Calculated properties

[r2SCAN+rVV10] a shorted capacitor of polar (Pca21) Hf0.5Zr0.5O2 (001) between W(110) electrodes, 8 cation planes thick, ordered alloy, bcc W strained to fit the film, abrupt single-domain model, polarization counted from cubic fluorite, with Ti in place of the metal of the electrode's first plane at its top interface (remark: not checked against measurements): up-polarity energy with respect to down polarity = 0.91 J/m², top-electrode bias that makes the up and down polarization states degenerate, to first order = -0.86 V